Computed values

Rh3LaSi2 (P6/mmm), (10-10) facet, terminated by a half-occupied layer of LaRh, with Si beneath
functional: r²SCAN
work function φ: 2.79 eV

Cu2BaSb2 (I4/mmm), (116) facet, CuSb2-terminated, with Ba3Cu4Sb2 beneath
functional: r²SCAN
work function φ: 3.75 eV

Y6As3PSe2 (C2/m), (11-2) facet, Y6As3PSe2-terminated, with Y6As3PSe2 beneath
functional: r²SCAN
work function φ: 3.02 eV

lacunar spinel Ta4GaSe8, (111) facet, Ga-terminated, with Se beneath
functional: r²SCAN
work function φ: 4.89 eV

Al3NiY10 (P63/mmc), (10-10) facet, terminated by a half-occupied layer of Y, with Y beneath
functional: r²SCAN
work function φ: 2.98 eV

Ga2Pt2YLa (P-3m1), (0001) facet, PtGa-terminated, with Y beneath
functional: r²SCAN
work function φ: 4.47 eV

Y3P2Se (P-3m1), (10-12) facet, Y-terminated, with YP2Se beneath
functional: r²SCAN
work function φ: 2.90 eV

SnLa3 (Pm-3m), (110) facet, terminated by 2 La, with LaSn beneath
functional: r²SCAN
work function φ: 2.75 eV

InVTi2 (P4/mmm), (101) facet, terminated by a half-occupied layer of V, with Ti beneath
functional: r²SCAN
work function φ: 3.67 eV

In2Pt8As (P4/mmm), (101) facet, Pt-terminated, with In beneath
functional: r²SCAN
work function φ: 4.73 eV

In7Pd3 (Im-3m), (111) facet, In-terminated, with Pd3In3 beneath
functional: r²SCAN
work function φ: 3.95 eV

CuSn2Sb3 (Cc), (110) surface, ending in half a plane of Sb over Sn
functional: r²SCAN+rVV10
work function φ: 4.78 eV